Simulation summary

formula; case; theory; remark; result
amorphous InGaZnO₄ with a low mass density of 4.75 g cm⁻³; "Zn atom (bonded to 4 O; 3.54 Å from the defect) at interstitial H (charge +1; as a hydroxyl; nearest metals Ga at 2.4 Å, In at 2.7 Å, Ga at 3.3 Å, Zn at 3.5 Å and Ga at 3.7 Å)"; LAK on r²SCAN geometries; "such values missed their lab check; a learned potential made the glass"; ⁶⁷Zn quadrupole coupling constant (C_Q) 31.2 MHz
amorphous InGaZnO_x (In/Ga/Zn molar ratio 1/2/1); "Zn atom (bonded to 5 O; 3.59 Å from the defect) at an O vacancy holding one H (charge +1; as H on metal; the missing O was bonded to 1 In, 2 Ga and 1 Zn; nearest metals Ga at 1.8 Å, Ga at 2.1 Å, In at 2.2 Å, Zn at 2.4 Å and Zn at 3.6 Å)"; r²SCAN; "such values missed their lab check; a learned potential made the glass"; "⁶⁷Zn quadrupole coupling constant (C_Q) -30.5 MHz; ηQ 0.63"
amorphous In-Ga-Zn oxide (In:Ga:Zn = 5:1:6); "Zn atom (bonded to 4 O; 2.29 Å from the defect) at interstitial H (charge -1; as a hydroxyl; nearest metals Zn at 2.3 Å, Zn at 2.4 Å, Zn at 2.8 Å, Zn at 2.8 Å and In at 2.8 Å)"; HSE06 on r²SCAN geometries; "such values missed their lab check; a learned potential made the glass; it may ionize in a larger cell; metals trap two of the electrons, and in HSE06 such forms are almost never as stable as charge +1; includes a lasting rearrangement of the glass"; ⁶⁷Zn quadrupole coupling constant (C_Q) 31.5 MHz
amorphous InGaZnO_x (In/Ga/Zn molar ratio 2/1/1); "Zn atom (neighbours O at 1.89, 1.94 and 1.98 Å; H at 1.67 Å; nearest metal Zn at 2.99 Å; 1.67 Å from the defect) at an O vacancy holding one H (charge -1; as H on metal; the missing O was bonded to 3 In and 1 Zn; nearest metals Zn at 1.8 Å, In at 2.2 Å, In at 2.7 Å, In at 2.8 Å and In at 3.4 Å)"; LAK on r²SCAN geometries; "such values missed their lab check; a learned potential made the glass; it may ionize in a larger cell; metals trap two of the electrons, and in HSE06 such forms are almost never as stable as charge +1"; "⁶⁷Zn quadrupole coupling constant (C_Q) 14.1 MHz; ηQ 0.62"
amorphous InGaZnO_x (In/Ga/Zn molar ratio 1/1/4); Zn atom (bonded to 4 O at 1.94 to 2.00 Å), defect-free, quenched sample 1; HSE06 on r²SCAN geometries; "such values missed their lab check; a learned potential made the glass"; ⁶⁷Zn quadrupole coupling constant (C_Q) 10.6 MHz
amorphous In-Zn-O with In:Zn = 1:1; Zn atom (bonded to 5 O at 1.93 to 2.24 Å), defect-free, quenched sample 3; LAK on r²SCAN geometries; "such values missed their lab check; a learned potential made the glass"; ⁶⁷Zn quadrupole coupling constant (C_Q) -15.9 MHz
amorphous InGaZnO_x (In/Ga/Zn molar ratio 4/2/3); Zn atom (bonded to 4 O at 1.96 to 2.08 Å), defect-free, quenched sample 5; HSE06 on r²SCAN geometries; "such values missed their lab check; a learned potential made the glass"; ⁶⁷Zn quadrupole coupling constant (C_Q) -20.2 MHz
amorphous InGaZnO_x (In/Ga/Zn molar ratio 1/1/2); "Zn atom (bonded to 4 O; 2.59 Å from the defect) at interstitial H (charge +1; as a hydroxyl; nearest metals Ga at 2.5 Å, Zn at 2.6 Å, Zn at 2.6 Å, Ga at 2.7 Å and In at 2.7 Å)"; LAK on r²SCAN geometries; "such values missed their lab check; a learned potential made the glass; the sign means little, as η is near 1"; ⁶⁷Zn quadrupole coupling constant (C_Q) -15.4 MHz